Task: estimate the r2SCAN+rVV10 result for Nb/Ru(0001) (single adatom).
Answer: nearest-neighbor Ru distance at the lowest-energy site 2.39 angstrom, z$_{ad}$ − z$_{top}$(clean) at the lowest-energy site 1.79 angstrom, atoms-in-molecules (AIM) charge at the lowest-energy site 0.88 e, absolute value of the Hirshfeld-projected spin moment on the adatom, most stable site 0.00 μB and hcp-site energy referenced to the fcc site -0.469 eV